Calculated properties

## zinc beryllium oxide ZnBeO2 in No. 122
diffusion Monte Carlo on cohesion (with LDA's fixed nodes, against r²SCAN+rVV10) results
cohesive energy correction ΔE_coh from diffusion quantum Monte Carlo: -0.17 eV/atom